DFT results

Ge3≡Ge• center near the Ge(001)/nitrided GeO<sub>2</sub> interface, z = 0.9 Å into Ge, with z = 0 at interface 2 / r2SCAN (remark: one site in one model; one charge is only metastable; the same calculation in HSE06 failed its lab check on Si and SiC) / defect level (0/-1) above E<sub>V</sub> of germanium: -0.14 eV
Ge dangling bond (backed by two Ge and one O) with P in place of the Ge near the interface of Al2O3 on Ge(001), at a depth of 0.8 Å in Ge, measured from interface 1 between its upper (001) face and Al<sub>2</sub>O<sub>3</sub> / TASK (remark: one site in one model; the same calculation in HSE06 missed its lab check) / defect level (0/-2) above E<sub>V</sub> of germanium: 0.43 eV
germanium dangling bond back-bonded to three germanium atoms near the interface of SiO<sub>2</sub> with Ge(001), z = 0.7 Å into Ge, with z = 0 at interface 1 / TASK (remark: one site in one model; one charge is only metastable; the same calculation in HSE06 failed its lab check on Si and SiC) / defect level (+1/0) above E<sub>V</sub> of germanium: -0.67 eV / defect level (0/-1) above E<sub>V</sub> of germanium: -0.19 eV